Simulation summary

r2SCAN+rVV10 on rev-vdW-DF2 geometries predicts that an ordered monolayer of the phosphonic acid C6H6F9O3P (R-PO(OH)2 → RPO3H* + ½ H2, R = 1H,1H,2H,2H-perfluorohexyl) on unmodified molybdenum (110) (coverage 3.58 molecules nm⁻², 1 per surface cell) (remark: this kind of calculation missed its lab check; such changes were mostly too negative) has a work function difference (coated minus uncoated) of -0.24 eV.
r2SCAN molecular dynamics predicts that the recoil ejection of GeCl from the surface of Cl-covered Si0.5Ge0.5(100)(2×1) (two Cl per dimer, one on each atom) (kick along the outward normal to the group GeCl as a whole, which has 1 Ge-Ge and 2 Ge-Si bonds to the surface and whose Ge lies 2.07 Å below the highest atom, 1.22 nm² cell at 0 K) (remark: not checked against measurements; the threshold for a recoil of one of its atoms alone could be quite different) has a minimum recoil energy for ejection of 7.30 eV and a threshold recoil energy divided by the unrelaxed removal energy of 1.39.
DFT-r2SCAN predicts that Al (Fm-3m) (in uniaxial strain normal to (100), lateral lattice held) has a strain energy at 18% tensile strain of 149.9 meV atom⁻¹ and a strain energy at 21% tensile strain of 190.6 meV atom⁻¹.
DFT-r2SCAN gives a vacancy on an N site in a stack of amorphous Al2O3 with TaN(001) electrodes on both sides (electrode termination layer at interface 1, bonded to 1 Al and 5 Ta atoms, sheet density 8.0×10¹³/cm²) (remark: one site in one model; includes a wider rearrangement of the stack; not checked against measurements) a defect formation energy for electrons exchanged with the electrode Fermi level, with respect to N2 molecules of 2.79 eV.
DFT-HSE06 predicts that F_i–H_i in α-CaF2 (ground-state structure at each charge state q) (remark: not checked against measurements) has a change in defect formation energy at -1.5% volumetric strain under hydrostatic deformation, charge state 0 of 82 meV, a change in defect formation energy at +1.5% volumetric strain under hydrostatic deformation, charge state 0 of -79 meV, a strain-induced change in formation energy of the defect in charge state 0, most favourable orientation, (001) biaxial strain of -2% of 154 meV, a strain-induced change in formation energy of the defect in charge state 0, most favourable orientation, (001) biaxial strain of +2% of -162 meV, a strain-induced shift in formation energy for the lowest-energy defect orientation, uniaxial stress along [110], -1% strain, q = 0 of 6 meV and a strain-induced shift in formation energy for the lowest-energy defect orientation, uniaxial stress along [110], +1% strain, q = 0 of -35 meV.
LAK ΔSCF on r2SCAN geometries gives a W atom (bonded to 1 O at 2.02 Å and 9 W at 2.57 to 3.42 Å; in the electrode's outer plane that the polarization points towards) in a stack of o-phase Hf0.5Zr0.5O2 with W(001) top and bottom electrodes and 6.0 added O per nm² (remark: atoms' shifts narrowly missed their lab check; one small model of the interface; the stack has a lower, rebuilt form) a W 4f7/2 XPS peak position in binding energy (E_F = 0, calibrated to one measured peak) of 31.06 eV and an E_B(W 4f) − mean E_B(W 4f, electrode interior) of 0.03 eV.
ωB97M-V//ωB97X-D3(BJ) gives gaseous InMe2(py) (name: dimethyl(pyridine)indium) (remark: not checked against measurements) an adiabatic ionization energy of 4.70 eV.
PBE0-D3(BJ)/SMD//B3LYP-D4 predicts that the aqueous cleavage of the Si-Si bond of Si(SiH3)(PH2)(OH)-SiH3 (a cluster model of silicon with phosphorus) by HF (3 added explicit waters, c(etchant) = 1 mol/L, along the associative path) (remark: this method missed its lab check) has a Gibbs energy of activation at 25 °C taken as the largest increase from the reactants or any preceding minimum of 94.2 kJ mol⁻¹ and a log10(k_Eyring/s⁻¹) per bond at 25 °C with 1 mol/L etchant of -3.7.